The reaction C=C + NH3 → C(NH2)-CH of one molecule with one C=C bond in hydrogenated a-C containing 36 atom % H (C₉₆H₅₄ supercell) (at one 1.35 Å bond picked as typical, with the attacked C bonded to 3 C, and the double bond's other C to 1 H and 2 C at angles of 120° and 124° to the bond, with the molecule beside it, before it reacts) was studied in r2SCAN+rVV10 (remark: the glass is a bond-switching model), where its q_Bader(attacked C) equals -0.12 e, its Bader atomic charge of the other C in the double bond equals 0.05 e, its q_Bader(N of the molecule) equals -1.20 e and its atoms-in-molecules (AIM) net charge of the transferred hydrogen equals 0.40 e.